DFT results

| Formula | Space group | Case | Theory | Remark | Result |
|---|---|---|---|---|---|
| bare (100) face of Si with tilted dimers in p(2×2) periodicity | - | one impact of a neutral 50 eV Ar atom, θi = 0° from the normal, aim point 0.1 Å off the topmost Si, impact parameter b = 0.10 Å (top Si) and 1.82 Å (Si, 1.4 Å deep), T_slab = 0 K, depth = 0 at the topmost host atom, positive downward | r2SCAN molecular dynamics | one trajectory, not a mean | substrate kinetic energy Ek at 379.3 fs 5.08 eV |
| In₄AsP₃ | P-43m | ruthenium interstitial, ordered alloy | r2SCAN+rVV10 with HSE06 band edges | a lower state may be missing; such peaks were too low in GaN | vertical emission energy for radiative hole capture by the 0 state 0.43 eV |
| niobium at the coincidence-lattice interface of molybdenum (110) with the (0001) face of β-phase Si₃N₄ | - | one impurity atom per 1.05 nm², near-coincidence match of 15:2 surface cells, in-plane rotation 19.5°, misfit accommodated by straining Si₃N₄ 3.6% and 1.5% | r2SCAN | not checked against measurements; an idealized interface, with no sites tried inside the Si3N4 | free-surface segregation energy of a solute from a substitutional site in bulk Mo to the Mo fracture surface (negative if bound) -0.19 eV |
| gaseous RhFCl | - | name: chlorofluororhodium | B2GP-PLYP-D3(BJ)//ωB97X-D3(BJ) | not checked against measurements; a ground state's spin is unsure | AIE 10.44 eV |
| gaseous ICl2 | - | name: iodine dichloride | B2GP-PLYP-D3(BJ)//ωB97X-D3(BJ) | not checked against measurements | vertical IP 10.04 eV; AIE 8.98 eV; electron affinity (vertical) 3.56 eV; EA_adiab 4.46 eV; anion VDE 4.50 eV |
| the reaction COOH* → CO* + OH* on Si-terminated CoSi2(111) | - | - | r2SCAN+rVV10//rev-vdW-DF2 | the same calculation in rev-vdW-DF2 missed its lab check | reaction barrier measured from the adsorbed reactant 0.87 eV |
| Al/Ir-terminated IrAl(110) with adsorbed Ir(C₂H₅)(CO)₃ | - | - | rev-vdW-DF2 | this method missed its lab check | formation energy relative to Ir(s), CH₄(g), H₂O(g) and H₂(g) 4.88 eV |
| amorphous In-Zn-O with In:Zn = 1:3 | - | In atom (bonded to 6 O; 3.36 Å from the defect) at interstitial H (charge +1; as a hydroxyl; nearest metals Zn at 2.5 Å, Zn at 2.5 Å, Zn at 2.6 Å, Zn at 2.6 Å and Zn at 2.6 Å) | HSE06 on r2SCAN geometries | such values missed their lab check, which had only other elements; a learned potential made the glass; includes a lasting rearrangement of the glass | ¹¹⁵In NQCC (C_Q) -189 MHz |
| gas-phase ion-pair formation e⁻ + RuEt(CO)2 → RuEt(CO)⁻ + CO⁺ + e⁻ | - | - | PBE0-D3(BJ)//ωB97X-D3(BJ) | not checked against measurements; a ground state's spin is unsure | minimum energy thermochemically required for the reaction at 0 K 15.23 eV |
| the sublimation Ga2I6(s) → Ga2I6(g) | - | molecular crystal, space group P21/c, 2 formula units per primitive cell | r2SCAN-D4//rev-vdW-DF2 | the same calculation in rev-vdW-DF2 missed its lab check on differences between like compounds | magnitude of the static lattice energy (vibrations neglected) 103.6 kJ mol⁻¹; solid-to-gas enthalpy change at 298 K 98.7 kJ mol⁻¹; dispersion component (D4) of the static energy of sublimation 68.9 kJ mol⁻¹ |
| SiO₂ (amorphous, dried, strained and exposed Si, free OH: 1.4/nm²) | - | N atom (bonded to 2 C and Hf; accepting an H bond from O) of intact adsorbed Hf(NEtMe)4, adsorbed at an areal density of 0.69/nm² | r2SCAN ΔSCF on r2SCAN+rVV10 geometries | not checked against measurements; one small patch, and a learned potential made the glass; the surface is metastable, as it has a lower form; at best metastable, as a reacted form is lower | ΔBE(N 1s) relative to N bonded to 2 C and 1 Hf in Hf(NEtMe)4(g) 0.72 eV; N 1s initial-state shift vs. N bonded to 2 C and Hf in TEMAHf vapor 1.48 eV; screening part of the N 1s CLS (ref. N bonded to 2 C and Hf in TEMAH gas) -0.76 eV |
| amorphous InGaZnO₄ cooled from the melt at 3 K/ps | - | O atom (bonded to 1 In, 1 Ga and 1 Zn; 2.79 Å from the defect) at interstitial H (charge -1; as H on metal; nearest metals In at 1.9 Å, Zn at 1.9 Å, Zn at 2.5 Å, In at 3.2 Å and In at 3.3 Å) | r2SCAN | not checked against measurements; a learned potential made the glass; usually not the lowest form at this charge; includes a lasting rearrangement of the glass; without the cell's charged background, about 0.2 eV higher per unit of positive charge; with the core hole its sign may differ | initial-state O 1s core-level binding energy shift relative to the O average in the defect-free film -0.49 eV; initial-state ΔBE(O 1s) vs. the same atom without the defect 0.07 eV |
| amorphous phase of In-Ga-Zn-O with 3:2:1 cation stoichiometry | - | O atom (bonded to 2 In and 2 Ga; 2.64 Å from the defect) at interstitial H (charge -1; as a hydroxyl; nearest metals Zn at 2.3 Å, Ga at 2.5 Å, In at 2.7 Å, In at 2.7 Å and In at 2.7 Å) | r2SCAN | not checked against measurements; a learned potential made the glass; it may ionize in a larger cell; metals trap two of the electrons, and in HSE06 such forms are almost never as stable as charge +1; includes a lasting rearrangement of the glass; without the cell's charged background, about 0.2 eV higher per unit of positive charge; with the core hole its sign may differ | initial-state O 1s core-level binding energy shift relative to the O average in the defect-free film 0.45 eV; initial-state ΔBE(O 1s) vs. the same atom without the defect 0.07 eV |
| gaseous WF2(OH)⁻ | - | triplet, anion of: difluoro(hydroxo)tungsten | r2SCAN-D4//ωB97X-D3(BJ) | the singlet is spin-contaminated, so the true gap is probably about twice this | ΔE_elec(singlet − triplet) 0.30 eV |
| 4H-SiC | P63mc | Cu on C's site, 4H polytype, quasi-cubic (k) C site, charge +3, Cu relaxed off the site, no free-carrier scattering, 1e20 defects/cm³ | HSE06 (partly with r2SCAN force constants) + T-matrix and Boltzmann transport | the same calculation in r2SCAN missed its lab check on dopants that give free carriers; the defect's scattering is probably a little low; may not be converged in the phonon mesh; from a small supercell, whose images affect the defect strongly | κL (⊥ c, 300 K) 148 W/(m·K); lattice thermal conductivity along the c axis at 300 K 134 W/(m·K) |
| theta-TaN | - | chlorine incorporated on the nitrogen sublattice | PBEsol | not checked against measurements | Ω_rel 8.2 Å³; rate of change of formation energy with (001) in-plane biaxial tensile strain -285 meV/%; ∂E_form/∂ε for [100] uniaxial loading with free lateral relaxation, tensile strain positive -101 meV/% |